Calculated properties

With DFT-PBEsol, we obtain for Ga3PO7 (R3m) a calculated smallest valence-to-conduction band gap at the same k-point of 3.391 eV.
Calculations on Pb6S3SeTe2 (C2/m) (+3.6% shear strain between [010] and [100]) with hybrid DFT (HSE06) yield a calculated smallest valence-to-conduction band gap at the same k-point of 0.894 eV, a strain energy of 5.818 meV per atom and a shearing stress (τ) of 1.753 GPa.
Calculations on Rb4SeTe (R-3m) (-3.6% biaxial strain in the (11-20) plane) with DFT-PBEsol yield a calculated smallest valence-to-conduction band gap at the same k-point of 1.952 eV.
With DD-RSH-CAM, we obtain for SnSi7C8 (P-4m2) a calculated smallest valence-to-conduction band gap at the same k-point of 2.150 eV.